Simulation summary

[r2SCAN+SOC] Zn2Pd3PtSi4 (space group C2): density of states within about 0.4 eV of the Fermi level = 0.282 states/eV per atom, energy of mixing from ZnPt2Si2 and ZnPd2Si2 in the C2/m structure = -4.345 meV/atom
[HSE] Ti2Al (space group P-62m): lowest optical phonon at the zone centre (negative if imaginary) = 195.8 cm⁻¹
[GGA-PBEsol] MgLu2IrO6 (space group R-3): volume = 12 Å³/atom
[HISS+SOC] La2AgGa3 (space group P3m1): density of states within about 0.2 eV of the Fermi level = 0.162 states/eV per atom
[LDA] WSiGe (space group P3_212): volume = 14 Å³/atom
[GGA-PBEsol] CoFeO3 (space group R3c): density = 6.107 g/cm³, mean distance to the nearest neighbour = 1.889 Å, lattice constant a = 4.828 Å, lattice constant c = 13.15 Å, mean distance from the Co site to its 6 nearest neighbours = 1.914 Å
[GGA-PBEsol] Ba2CuZnGa2 (space group P-6m2): bulk modulus = 40 GPa
[HSE] L12 TaCo3, +1.5% equibiaxial strain in (001), other strain components zero: density of states within about 0.2 eV of the Fermi level = 0.351 states/eV per atom, mean Fermi velocity = 4.313 10⁵ m/s, energy relative to the unstrained cell = 9.954 meV/atom, mean in-plane stress, positive in tension = 8.808 GPa
[r2SCAN+rVV10] nickel monoboride (NiB) (space group C2/m): computed band gap = 0.0 eV; vs measured: NiB (Cmcm): band gap 0 eV (metallic, no gap)
[PET-OMat-S (machine-learned potential)] Be4Se3O (space group P-43m), under uniaxial strain of +1% in the [110] direction: energy relative to the unstrained cell = 0.726 meV/atom, uniaxial stress, positive in tension = 1.640 GPa
[PET-OMat-S (machine-learned potential)] Sc3Tl2InTe6 (space group C2/m): shear modulus (Hill average) = 21.22 GPa, Young's modulus (Hill average) = 52.26 GPa, highest zone-centre vibration of the computed cell = 229.1 cm⁻¹, energy of mixing from ScInTe2 and ScTlTe2 in the R-3m structure = 0.976 meV/atom, Poisson's ratio (Hill average) = 0.231, longitudinal speed of sound in a polycrystal = 3.134 km/s
[HSE12s] VMo2CrO6 (space group R3): computed band gap = 0.0 eV
[GGA-PBEsol] Ti3W5 (space group Pmm2): volume = 16 Å³/atom
[HISS] Ag5Al (space group P4/mmm): lowest optical phonon at the zone centre (negative if imaginary) = 58.80 cm⁻¹
[HSE] Mg6SSe2Te3 (space group Pm), (100) biaxial strain, ε = +2.4%: computed smallest direct gap = 2.861 eV
[GGA-PBEsol] Cd2SeTe (space group P4/nmm): volume = 25 Å³/atom
[r²SCAN] Nb2SiC (space group P6_3/mmc), in the Nb2GaC lattice: density of states within about 0.2 eV of the Fermi level = 0.520 states/eV per atom
[GGA-PBEsol] ZnInAsSe (space group R3m): volume = 25 Å³/atom
[SG4] Cd5STe4 (space group I-4) (remark: doubtful): static permittivity = 12
[r2SCAN+rVV10] YCuZn (space group C2/m): density of states within about 0.2 eV of the Fermi level = 0.593 states/eV per atom
[PET-OMat-S (machine-learned potential)] MnFe2Co3 (space group P4/mmm): lowest optical phonon at the zone centre (negative if imaginary) = 141.5 cm⁻¹
[HSE] AgInTe2O8 (space group C2/m): mean distance from the Te site to its 4 nearest neighbours = 1.810 Å
[GGA-PBEsol] Ti6InSn (space group P-6m2): volume = 17 Å³/atom
[r²SCAN] cubic BAs (space group F-43m), +2% biaxial strain in the (110) plane, other dimensions held: mean distance to the nearest neighbour = 2.090 Å, shortest distance from As to its first shell of neighbours = 2.090 Å, longest distance from As to its first shell of neighbours = 2.110 Å